Within DD-RSH-CAM, the Al(Cu) defect in tetragonal Al2CuAgS4 (I-42m) (remark: further charges may be stable) is found to have a (+2/0) defect level above the top of the valence band of 2.40 eV and a (+2/0) defect level below the bottom of the conduction band of 0.89 eV.
The V(Pt) defect in orthorhombic SnPtTe (Pca2_1) (in the growth limit that most favours this defect) was studied in r²SCAN with HSE06 band edges, where its defect formation energy ΔH_D,q (q = 0, E_F = E_V) equals 1.96 eV, its defect formation energy ΔH_D,q (q = -1, E_F = E_V) equals 2.39 eV and its defect formation energy ΔH_D,q (q = -2, E_F = E_V) equals 2.85 eV.
Ba on Au's site in K5AuP2 (P63/mmc) was studied in HSE06 (remark: further charges may be stable), where its (+1/0) defect level above the top of the valence band equals 1.19 eV and its donor ionization energy (+1/0) equals 0.04 eV.
orthorhombic CdSb2(110) surface (Pna2_1) (Cd-terminated, with CdSb2 beneath) was studied in r²SCAN+rVV10, where its outward relaxation of surface Cd atoms relative to the slab center equals -1.15 Å.
Within r²SCAN with HSE06 band edges, Mn on Zn's site in ZnTa2O6 (Pbcn) is found to have a (+3/+2) defect level above the top of the valence band of 0.63 eV, a (+3/+2) defect level below the bottom of the conduction band of 4.02 eV, a (+2/+1) defect level above the top of the valence band of 2.18 eV, a (+2/+1) defect level below the bottom of the conduction band of 2.47 eV, a (+1/0) defect level above the top of the valence band of 2.53 eV and a donor ionization energy (+1/0) of 2.12 eV.
The V(In) defect in orthorhombic In4Se3 (tetraindium triselenide) (Pnnm) (4g position, fractional coordinates 0.1, 0.43, 0, growth environment where the defect forms most readily) was studied in r²SCAN+rVV10 with HSE06 band edges, where its defect formation energy ΔH_D,q (q = 0, E_F = E_V) equals 0.78 eV and its defect formation energy ΔH_D,q (q = -1, E_F = E_V) equals 0.79 eV.
monoclinic Cs2Ge2Se5 (C2/c) was studied in r²SCAN+rVV10, where its formation energy per atom equals -0.84 eV/atom.
The Fe(Cu) defect in monoclinic CdCu2GeSeS3 (Cm) was studied in HSE06, where its (+1/0) defect level above the top of the valence band equals 1.34 eV and its donor ionization energy (+1/0) equals 0.07 eV.
A small hole polaron in monoclinic ordered AgAlTe0.5S1.5 (C2) was studied in r2SCAN, where its self-trapping energy equals 0.08 eV, its energy level above the valence band maximum equals 0.36 eV and its strain energy of the distorted lattice equals 0.28 eV.
The (Sr(Hf)–V(O)) defect complex in monoclinic hafnia was studied in HSE06 (remark: the host may rearrange around Sr_Hf(0)), where its complex binding energy (energy released on pairing) for neutral defects equals 7.21 eV.
Within r²SCAN with HSE06 band edges, La on Ca's site in Ca4Nb2O9 (P21/c) (site 4e at 0.29 0.5 0.77, in the growth that favours it most) (remark: further charges may be stable) is found to have a formation energy ΔE_f with the Fermi level at the center of the bandgap of -1.53 eV.
Within r2SCAN, the (010) surface of V8Cr2Ir (C2/m) (ending in V8Cr2Ir over V8Cr2Ir) is found to have an E_vac − E_F of 4.77 eV.